DFT results

Re7MnB16 (P-6m2, hexagonal); r2SCAN; ρ: 11.86 g/cm3; energy relative to the most stable decomposition products: 18 meV atom⁻¹; cohesive energy per atom: 6.82 eV per atom; DOS(E_F): 0.21 per eV per atom
half-Heusler YAuSn; r2SCAN; ρ: 8.95 g/cm3; energy relative to the most stable decomposition products: -175 meV atom⁻¹; cohesive energy per atom: 4.54 eV per atom
Ba32OTe31 (R3m, rhombohedral); r2SCAN+rVV10; ρ: 5.05 g/cm3; energy relative to the most stable decomposition products: 25 meV atom⁻¹; cohesive energy per atom: 4.48 eV per atom
Hf5NbC5 (C2/m, monoclinic); r2SCAN; ρ: 11.87 g/cm3; energy relative to the most stable decomposition products: 75 meV atom⁻¹; cohesive energy per atom: 7.86 eV per atom; DOS(E_F): 0.26 per eV per atom
Na2HfMoO6 (P2_1/c, monoclinic); r2SCAN; ρ: 5.88 g/cm3; energy relative to the most stable decomposition products: 88 meV atom⁻¹; cohesive energy per atom: 5.75 eV per atom
Tl23Hg(P2O7)6 (P3, trigonal); r2SCAN; ρ: 7.46 g/cm3; energy relative to the most stable decomposition products: 24 meV atom⁻¹; cohesive energy per atom: 4.43 eV per atom
Cr(HF2)3 (R-3, rhombohedral); r2SCAN+U+rVV10; ρ: 2.65 g/cm3; energy relative to the most stable decomposition products: 44 meV atom⁻¹
NaInO2 (R-3m), no spin; r2SCAN; ρ: 5.71 g/cm3; cohesive energy per atom: 4.16 eV per atom